{"compound": "disordered RuO2 layer on Ru(0001), with 3.8 OH per nm² (a model of ruthenium's native oxide)", "system": "reaction O-H* + Ru(tmm)(CO)3 → O-Ru(CO)3(tmm·H)* (Ru(tmm)(CO)3 = tricarbonyl(trimethylenemethane)ruthenium) at a full inhibitor layer of acetic acid (bound by AcOH + OH* → C2H3O2* + H2O; 3.8 per nm²), less one molecule per cell,, at a gas pressure of 10 Pa, in a 1.57 nm² simulation cell", "method": "transition-state theory on r2SCAN+rVV10", "remark": "not checked against measurements; one patch of a glass that a learned potential made; other bonds change too; the reference layer relaxed to a lower form; with estimated vibrations", "log10 of the prefactor of the reaction from the adsorbed state in s⁻¹ (250 °C)": 12.4, "log10 of the rate constant of the reaction from the adsorbed state in s⁻¹ (250 °C)": 0.3}
{"compound": "MgO(100) (clean surface)", "system": "In atom (bonded to 3 C, and to O of the surface) of intact adsorbed InMe3, at a coverage of 0.71/nm²", "method": "PBEsol ΔSCF on r2SCAN+rVV10 geometries", "remark": "its lab check passed, but had no case like this; its calibration, in a metal, may not carry over", "core-level In 3d5/2 binding energy (from the vacuum level of the adsorbate-free surface, calibrated to one measured line) [eV]": 448.46}
{"compound": "gaseous BuPO3H2⁺", "system": "doublet, rearranged, cation of: butylphosphonic acid", "method": "ωB97X-D3(BJ)", "shortest C-H distance [Å]": 1.100, "shortest C-C distance [Å]": 1.491, "shortest C-P distance [Å]": 1.770, "shortest P-O distance [Å]": 1.557, "shortest O-H distance [Å]": 0.971}
{"compound": "reaction of ScCl3 with H2O2 to form Sc(OOH)Cl2 and HCl in the gas phase", "method": "ωB97X-D3(BJ)", "Sc-Cl distance (reacting bond in the first reactant) [Å]": 2.27, "Sc-Cl Mayer bond order (reacting bond in the first reactant)": 1.09, "Hirshfeld charge on the Sc in the first reactant [e]": 0.70, "H-O distance (reacting bond in the second reactant) [Å]": 0.97, "H-O Mayer bond order (reacting bond in the second reactant)": 0.98}
{"compound": "reaction CH3CH2C(O)CHCCHC* + O* → CH3CHC(O)CHCCHC* + OH* on the Ru(0001) surface", "method": "RPBE//rev-vdW-DF2", "remark": "not checked against measurements", "reaction energy (each species adsorbed separately) [eV]": 0.69}
{"compound": "Ir", "space_group": "Fm-3m", "system": "La on Ir's site", "method": "RPBE + defect scattering theory", "residual resistivity in the dilute limit [μΩ cm per at.%]": 4.49}
{"compound": "F-43m SiGe host with indium incorporated at 0.926% of the silicon lattice positions (2.2×10²⁰ cm⁻³)", "system": "neutral dopants arranged periodically in an ordered alloy, fixed undoped r2SCAN cell, without spin-orbit interaction", "method": "LAK on r2SCAN geometries", "remark": "not checked against measurements", "shift of the valence band edge on doping (aligned at the host's cores) [eV]": 0.077, "spectral weight kept by the valence band edge [%]": 89, "share of the valence band edge on In [%]": 3.3, "shift of the conduction band edge on doping (aligned at the host's cores) [eV]": 0.016, "spectral weight kept by the conduction band edge [%]": 99, "share of the conduction band edge on In [%]": 0.3}
{"compound": "amorphous indium gallium zinc oxide with an atomic ratio of In:Ga:Zn = 3:1:2", "system": "O atom (of a hydroxyl; neighbours Zn at 2.07 Å (which has 4 O), In at 2.12 Å (5 O); H at 0.981 Å; 0.98 Å from the defect) at interstitial H (charge +1; as a hydroxyl; nearest metals Zn at 2.4 Å, In at 2.7 Å, In at 2.7 Å, In at 2.7 Å and Ga at 3.4 Å)", "method": "r2SCAN", "remark": "not checked against measurements; a learned potential made the glass; without the cell's charged background, about 0.2 eV higher per unit of positive charge; with the core hole its sign may differ", "initial-state O 1s binding-energy shift (relative to its element's mean in the defect-free film) [eV]": 0.63, "initial-state O 1s binding-energy shift (relative to the same atom without the defect) [eV]": 1.34}
{"compound": "bare TiN(100)", "system": "C atom (bonded to O and Ru; one of 2 alike) of intact adsorbed tricarbonyl(1,3-cyclohexadiene)ruthenium, coverage 0.86 per nm²", "method": "r2SCAN on r2SCAN+rVV10 geometries", "Bader charge of C (ground state) [e]": 0.78, "Bader charge of C (with the core hole, counting its charge) [e]": 0.07, "adsorbate's gain of Bader electrons with the core hole (which overstates the charge transfer)": 0.98, "range of the initial-state C 1s shifts over the like atoms (highest less lowest) [eV]": 0.13}
{"compound": "the gas-phase dissociation iBu → C3H6 + CH3", "system": "parent molecule: isobutyl radical", "method": "CCSD(T)//ωB97X-D3(BJ)", "remark": "not checked against measurements", "bond dissociation energy at 0 K [eV]": 0.89}
{"compound": "dissociation of adsorbed CH3CH into adsorbed CH3C and H on W(110)", "method": "rev-vdW-DF2", "remark": "this method missed its lab check", "activation barrier from the adsorbed reactant [eV]": 0.13}
{"compound": "Ruddlesden-Popper phase Sr2TiO4 with 2 Zr substituted for Ti in a cell of 4 formula units", "system": "most stable ordering identified (P21/c), optimized at zero stress", "method": "r2SCAN+rVV10", "remark": "not checked against measurements", "mean bond length of Sr [Å]": 2.672, "shortest bond of Sr [Å]": 2.400, "effective coordination number of Sr": 7.8, "largest displacement of Sr from its ideal site [Å]": 0.09, "mean bond length of Zr [Å]": 2.072, "shortest bond of Zr [Å]": 2.058}
{"compound": "H⁻ formation from gas-phase GeH2(NH2)⁻ by neutral loss of GeH(NH2)", "method": "ωB97M-V//ωB97X-D3(BJ)", "remark": "not checked against measurements", "dissociation energy at 0 K [eV]": 2.28}
{"compound": "CH3-terminated α-cristobalite SiO2(101) (4.9 Si-CH3/nm²)", "system": "reacted acetylacetone (enol) (turned into C6H11O2 (with CH3 from the slab, on Si)), at a coverage of 0.61/nm²", "method": "r2SCAN on r2SCAN+rVV10 geometries", "remark": "other products may be lower", "shift of the vacuum level by the adsorbate (relative to the adsorbate-free surface) [eV]": -0.02}
{"compound": "amorphous In-Ga-Zn oxide (In:Ga:Zn = 2:1:1)", "system": "O atom (bonded to 2 In and 2 Zn; 3.39 Å from the defect) at an O vacancy holding one H (charge -1; as H on metal; the missing O was bonded to 1 Ga and 2 Zn; nearest metals Zn at 1.6 Å, Ga at 1.6 Å, Zn at 2.2 Å, Zn at 2.6 Å and In at 3.3 Å)", "method": "HSE06 on r2SCAN geometries", "remark": "such values missed their lab check; a learned potential made the glass; the structure isn't a minimum in HSE06; it may ionize in a larger cell; metals trap two of the electrons, and in HSE06 such forms are almost never as stable as charge +1", "quadrupole coupling C_Q of ¹⁷O [MHz]": 2.05}
{"compound": "amorphous In-Zn oxide (In:Zn = 1:5)", "system": "O atom (bonded to 4 Zn; 3.93 Å from the defect) at interstitial H (charge +1; as a hydroxyl; nearest metals Zn at 2.5 Å, Zn at 2.5 Å, Zn at 2.6 Å, Zn at 2.7 Å and Zn at 2.8 Å)", "method": "r2SCAN", "remark": "such values missed their lab check; a learned potential made the glass; includes a lasting rearrangement of the glass", "quadrupole coupling C_Q of ¹⁷O [MHz]": 2.48, "field-gradient asymmetry η": 0.47}